Computed values

crystal; space group; case; theory; remark; result; measured
cubic potassium manganese fluoride; -; -; r²SCAN; -; elastic Debye temperature 417.8 K; Debye temperature = 408.7 K (cubic perovskite, 298 K, from elastic constants, from room-temperature elastic constants, Hill average, ultrasonic pulse)
AuBiO2; P4mm; -; optB88-vdW; -; volume 16 Å³/atom; -
HfTa₂Si₃C₆; P3m1; -; PET-OMAD-S (machine-learned potential); without LO-TO splitting; top optical phonon 827 cm-1; -
In₃Na₅O₄; Pmm2; -; revPBE; -; volume 20 Å³/atom; -
CSi₇; I4̄2m; -; GGA-PBEsol; -; elastic Debye temperature 693.5 K; -
Mn2FePd3; Cmmm; -; LAK; -; net moment 2.0 μB/atom; -
ZrSi₅N₈; I4̄; ε_[100] = +1.6%, uniaxial; GFN1-xTB (tight binding); -; calculated smallest direct gap 1.901 eV; -
HfZrO4; P-4m2; -; B3LYP; -; calculated smallest direct gap 6.278 eV; -
AuNiPdSn; P3m1; -; GGA-PBEsol; -; volume 17 Å³/atom; -
Nb₂TiVO₈; C2/m; -; WC; -; "density of states within about 0.4 eV of the Fermi level 0.467 states/eV per atom; spin polarisation near the Fermi level 52.89 %; largest spin moment on one atom 1.342 μB"; -
BeZnSTe; Cm; +1.6% biaxial strain in the (001) plane; GGA-PBEsol; -; calculated band gap 1.7 eV; -
MoSeTe; -; sheet, +2.4% biaxial strain in its plane; Stillinger-Weber (force field); -; lowest optical phonon at the zone centre (negative if imaginary) 136.4 cm⁻¹; -
AgInSn; Cm; -2% biaxial strain in the (010) plane; GGA-PBE; -; "lattice constant a 10.89 Å; lattice constant b 4.358 Å; lattice constant c 3.066 Å; density 8.060 g/cm³; strain normal to the (010) plane 2.452 %"; -
Mn2FeCoNi12; I4/mmm; -; GGA-PBE; -; net moment 1.2 μB/atom; -
GaS (gallium(II) sulfide); -; 2D sheet; r²SCAN; doubtful; hole mass (harmonic mean over directions) 2.638 m_e; -
ordered W₀.₂₅Mo₀.₇₅Te₂; Imm2; +2% biaxial strain parallel to (010); rev-vdW-DF2; -; "hole mass (harmonic mean over directions) 1.251 m_e; energy relative to the unstrained cell 8.996 meV/atom; mean in-plane stress, positive in tension 2.833 GPa"; -